Simulation summary

We ran r2SCAN+rVV10 with HSE06 band edges on sodium peroxide (10-10) covered by Cu2SiSe3(010) and found that its VBO (Cu2SiSe3 − NaO) is 0.37 eV and its CBO (Cu2SiSe3 − NaO) is -2.20 eV.

We ran r2SCAN+rVV10 with dielectric-dependent hybrid r2SCAN band edges on indium arsenide (110) covered by aluminum antimonide (110), coincidence cell 2 (remark: this method missed its lab check) and found that its VBO (AlSb − InAs) is 0.17 eV and its CBO (AlSb − InAs) is 1.56 eV. As measured, the interface of AlSb with InAs has a conduction band offset of 1.36 eV (in size, 298 K). As measured, the interface of InAs with AlSb has a valence band offset of 0.11 eV (AlSb's edge is the higher, 300 K).

When aluminum antimonide (110) covered by cubic cadmium selenide (110) is calculated with r2SCAN+rVV10 with HSE06 band edges, the VBO (CdSe − AlSb) is -1.11 eV.

When bismuth trifluoride (100) covered by germanium monosulfide (100) is calculated with r2SCAN+rVV10 with HSE06 band edges, the VBO (GeS − BiF3) is 3.03 eV.

When I-42d AgInS2(103) on I-42d AgGaSe2(103), fit 4 is calculated with r2SCAN+rVV10 with dielectric-dependent hybrid r2SCAN band edges (remark: not checked against measurements), the VBO (AgInS2 − AgGaSe2) is -0.36 eV and the CBO (AgInS2 − AgGaSe2) is -0.21 eV.

We ran r2SCAN+rVV10 with HSE06 band edges on Pnma Ca2SiO4(010) on Fm-3m HfO2(110) and found that its VBO (Ca2SiO4 − HfO2) is -0.45 eV and its CBO (Ca2SiO4 − HfO2) is 0.05 eV.

We ran r2SCAN+rVV10 with HSE06 band edges on zinc telluride (110) covered by tin selenide (100) [Pnma] and found that its VBO (SnSe − ZnTe) is 0.55 eV and its CBO (SnSe − ZnTe) is -0.51 eV.

When CaSnF6(11-20) covered by hexagonal silicon nitride (10-10) is calculated with r2SCAN+rVV10 with HSE06 band edges, the VBO (Si3N4 − CaSnF6) is 6.16 eV and the CBO (Si3N4 − CaSnF6) is 3.98 eV.

We ran r2SCAN+rVV10 with HSE06 band edges on lutetium titanate (110) covered by cubic zirconia(110) and found that its VBO (ZrO2 − Lu2Ti2O7) is 0.34 eV and its CBO (ZrO2 − Lu2Ti2O7) is 1.07 eV.

We ran r2SCAN+rVV10 with HSE06 band edges on P-4m2 AlInP2(112) [zincblende (110)] on I-42d CuBSe2(101) and found that its VBO (AlInP2 − CuBSe2) is -0.49 eV and its CBO (AlInP2 − CuBSe2) is -0.65 eV.

We ran r2SCAN+rVV10 on InGaAs2(112) [zincblende (110)] covered by AlInAs2(100) [zincblende (110)], coincidence cell 3 (remark: not checked against measurements) and found that its VBO (AlInAs2 − InGaAs2) is -0.23 eV and its CBO (AlInAs2 − InGaAs2) is 0.66 eV.

We ran r2SCAN+rVV10 with HSE06 band edges on molybdenum diselenide (0001) covered by zinc tin arsenide (101) and found that its VBO (ZnSnAs2 − MoSe2) is 0.34 eV and its CBO (ZnSnAs2 − MoSe2) is -0.42 eV.